Simulation summary

Q: What does DFT-LDA give for an atomically thin sheet of CaC₁₂ [#191] (1 layer)?
A: The calculated E_gap is 0.00 eV.
Experimentally, bulk CaC12 (simple cubic) has a band gap of 0 eV (a metal, no gap).